Calculations on Sc2HgAl in Fm-3m with r2SCAN yield a bulk modulus K of 84 GPa.
Calculations on Al2TlAsO6 in Cmcm with r2SCAN+rVV10 yield a bulk modulus K of 84 GPa.
Calculations on Cr3BC in Cmcm (no spin) with r2SCAN yield a bulk modulus K of 309 GPa.
With r2SCAN, we obtain for CaRuGe4 in I4/mcm a bulk modulus K of 67 GPa.
With r2SCAN, we obtain for Re2Ta3C3 in I4/mmm a bulk modulus K of 349 GPa.
Calculations on Rb2GeAs2 in Ibam with r2SCAN+rVV10 yield a bulk modulus K of 22 GPa.
Calculations on NiMoP2 in P63/mmc with r2SCAN yield a bulk modulus K of 200 GPa.
With r2SCAN, we obtain for LiBeN in P21/c a bulk modulus K of 100 GPa.
With r2SCAN+rVV10, we obtain for HgV2O6 in C2/m a bulk modulus K of 91 GPa.
Calculations on InNiTh in P-62m with r2SCAN yield a bulk modulus K of 103 GPa.
With r2SCAN, we obtain for Os2SrGe2 in I4/mmm a bulk modulus K of 103 GPa.
Calculations on ordered ZrSn0.5Ge0.5Te in P4/nmm with r2SCAN yield a bulk modulus K of 91 GPa.